Cd3Zn3S5Se (#156) by DFT-r2SCAN -> harmonic mean of the directional hole effective masses 0.422 m_e
In3GaGe4O14 (#166) by DFT-r2SCAN -> harmonic mean of the directional hole effective masses 2.309 m_e, ω_max(Γ) of the simulation cell 840.5 1/cm
SrCaNCl (#166) by MGGAC (remark: doubtful) -> harmonic mean of the directional hole effective masses 2.870 m_e
RbKNaSb (P63mc) by DFT-r2SCAN -> harmonic mean of the directional hole effective masses 0.775 m_e
Cu2ZnSiO4 (#12) by DFT-r2SCAN (remark: doubtful) -> harmonic mean of the directional hole effective masses 2.163 m_e
Hf3ZrO8 (#215) by DFT (LDA) (remark: doubtful) -> harmonic mean of the directional hole effective masses 1.203 m_e
LaPtSb (#216) by DFT-r2SCAN -> harmonic mean of the directional hole effective masses 0.069 m_e, Voigt–Reuss–Hill shear modulus 27.69 GPa, VRH Young's modulus 75.56 GPa, second-order elastic constant C11 162.1 GPa, second-order elastic constant C12 58.19 GPa
BeZn3S4 (#215) by mBJ -> harmonic mean of the directional hole effective masses 0.598 m_e